monoclinic (P21/c) Hf0.5Zr0.5O2 with Ge on 9.38% of the cation sites, stress-free, one quasi-random Zr15Hf14Ge3O64 cell by r²SCAN (remark: not checked against measurements) -> shortest cell edge in the pseudocubic setting 5.106 Å, intermediate pseudocubic lattice parameter 5.121 Å, length of the longest pseudocubic cell edge 5.365 Å